{"compound": "2H-CuInO₂", "system": "under biaxial strain of -1.6% in the (112̄0) plane", "method": "PET-MAD-S 1.6+D3(BJ) (machine-learned potential)", "min. optical phonon freq. at Γ (imag. as negative) [cm-1]": 25.83}
{"compound": "α-BeO₄S", "method": "HSE06@PBE", "computed band gap Eg [eV]": 8.9}
{"compound": "ordered WS₀.₂₅Te₁.₇₅", "system": "sheet", "method": "PBE", "workfunction [eV]": 4.4}
{"compound": "ordered Mg₀.₅Cd₀.₅SnO₃", "space_group": "R3, No. 146", "system": "under biaxial strain of -0.5% in the (0001) plane", "method": "HSE06@PBE", "computed band gap Eg [eV]": 3.4}
{"compound": "NbPS₂Sc", "space_group": "R3m, No. 160", "method": "optB88-vdW", "volume per atom [Å³ per atom]": 20}
{"compound": "O₆Pb₂SbSc", "space_group": "P4/mmm, No. 123", "system": "ε_[110] = -3%, uniaxial", "method": "optB88-vdW", "me* [mₑ]": 0.30}
{"compound": "Be3CoO4", "space_group": "I-42m", "method": "r2SCAN", "me* [mₑ]": 1.08}
{"compound": "AuO2", "space_group": "Fmmm", "system": "-3% biaxial strain in the (001) plane", "method": "r2SCAN+rVV10", "volume per atom [Å³ per atom]": 15}
{"compound": "WC-type CTa", "method": "r2SCAN", "N(E) within ~0.2 eV of EF [states/eV per atom]": 0.784, "average Fermi velocity [10⁵ m/s]": 3.813}
{"compound": "Ga₂InP₃", "space_group": "I4̄m2, No. 119", "method": "PBEsol", "elastic modulus C33 [GPa]": 120.6, "elastic modulus C44 [GPa]": 55.57, "VRH Poisson's ratio": 0.263, "HV (empirical estimate) [GPa]": 6.623, "longitudinal sound speed in the polycrystalline material [km/s]": 5.553, "transverse acoustic velocity vT in polycrystalline form [km/s]": 3.151}
{"compound": "ordered Zr₀.₅Ti₀.₅O₂", "space_group": "Cmmm, No. 65", "system": "under biaxial strain of -0.5% in the (001) plane", "method": "rigid-ion Morse (force field)", "volume per atom [Å³ per atom]": 12}
{"compound": "CoCu", "space_group": "P6̄m2, No. 187", "method": "r2SCAN", "N(E) within ~0.2 eV of EF [states/eV per atom]": 0.508, "average Fermi velocity [10⁵ m/s]": 5.433, "near-EF spin polarization [%]": -44.28, "largest on-site spin moment [Bohr magnetons]": 1.868}
{"compound": "BiCl₆Cs₃", "space_group": "Fm3̄m, No. 225", "method": "PBE+D3(BJ)", "computed lowest direct bandgap [eV]": 3.931}
{"compound": "ordered AlP₀.₅As₀.₂₅Sb₀.₂₅", "space_group": "Pmm2, No. 25", "system": "ε_[010] = +1%, uniaxial", "method": "GFN1-xTB (tight binding)", "remark": "without LO-TO splitting", "highest Γ-point phonon frequency [cm-1]": 403}
{"compound": "β-Ge₃N₄", "space_group": "P6₃/m, No. 176", "system": "ε_[0001] = +0.8%, uniaxial", "method": "HSE06@PBE", "computed lowest direct bandgap [eV]": 3.276}
{"compound": "ordered Ge₀.₄Si₀.₆", "space_group": "Cm, No. 8", "system": "under an applied pressure of 3 GPa", "method": "PBE", "volume per atom [Å³ per atom]": 21}